Simulation summary

| Crystal | Symmetry | System | Functional | Remark | Result |
|---|---|---|---|---|---|
| Ti8CN3 | P2/m, monoclinic | +1.5% uniaxial strain along [010] | GFN1-xTB (tight binding) | doubtful: it relaxed to a cell whose proportions differ from the given one's by over 8% | strain-induced change in total energy 1.964 meV per atom; uniaxial stress σ (positive in tension) 3.253 GPa |
| K2WO4 | C2/m, monoclinic | +1.6% biaxial strain in the (001) plane, other dimensions held | PET-OMAD-S (machine-learned potential) | - | strain-induced change in total energy 1.874 meV per atom; average of the two in-plane principal stresses (tension taken as positive) 0.985 GPa |
| PbGe2SiO8 | C2, monoclinic | +1% uniaxial strain along [100] | SevenNet-l3i5 (machine-learned potential) | - | strain-induced change in total energy 0.096 meV per atom; uniaxial stress σ (positive in tension) 0.183 GPa |
| Ta3PtSi4 | Pm | -1% biaxial strain in the (001) plane | MACE-MPA-0 (machine-learned potential) | doubtful: it relaxed to a cell whose proportions differ from the given one's by over 8% | strain-induced change in total energy 1.462 meV per atom; average of the two in-plane principal stresses (tension taken as positive) -1.605 GPa |
| NaSb | P21/c, monoclinic | -2.4% biaxial strain in the (100) plane | PET-MAD-S 1.6+D3(BJ) (machine-learned potential) | - | strain-induced change in total energy 6.004 meV per atom; average of the two in-plane principal stresses (tension taken as positive) -1.467 GPa |
| Hf2Ti5N7 | Immm, orthorhombic | -2.4% biaxial strain in the (001) plane | GFN1-xTB (tight binding) | - | strain-induced change in total energy 12.51 meV per atom; average of the two in-plane principal stresses (tension taken as positive) -10.17 GPa |
| β-Ga2Se3 | Cc, monoclinic | -1.5% biaxial strain in the (001) plane | PET-MAD-S 1.6 (machine-learned potential) | - | strain-induced change in total energy 2.973 meV per atom; average of the two in-plane principal stresses (tension taken as positive) -1.335 GPa |
| CaMg2Bi2 | P-3m1 | +0.5% uniaxial strain along [1-100] | PET-OMat-S (machine-learned potential) | - | strain-induced change in total energy 0.117 meV per atom; uniaxial stress σ (positive in tension) 0.252 GPa |
| BaAu4Bi2 | R-3m | +1% biaxial strain in the (0001) plane | PET-MAD-S 1.6 (machine-learned potential) | - | strain-induced change in total energy 1.642 meV per atom; average of the two in-plane principal stresses (tension taken as positive) 0.992 GPa |
| W3MoGeSi7 | Amm2 | -3% biaxial strain in the (010) plane | PET-OMat-S (machine-learned potential) | - | strain-induced change in total energy 37.26 meV per atom; average of the two in-plane principal stresses (tension taken as positive) -15.23 GPa |
| ordered W0.4Mo0.6N | P-6m2, hexagonal | +1.6% uniaxial strain along [0001] | r²SCAN+rVV10 | doubtful: it includes the strain energy of another functional's geometry | strain-induced change in total energy 7.652 meV per atom |
| CsO3Cl | Pmn21, orthorhombic | +4.5% biaxial strain in the (100) plane, other dimensions held | GGA-PBE | - | strain-induced change in total energy 2.109 meV per atom; average of the two in-plane principal stresses (tension taken as positive) 0.444 GPa |